Simulation summary

1. orthorhombic Ca$_{5}$As$_{4}$ (Cmce), mobile electrons: HSE06 + SOC Seebeck coefficient at 900 K (doping 1e+18 per cm³) -221 μV/K, Seebeck coefficient at 900 K (doping 1e+19 per cm³) -527 μV/K, Seebeck coefficient at 900 K (doping 1e+20 per cm³) -373 μV/K, Seebeck coefficient at 900 K (doping 1e+21 per cm³) -169 μV/K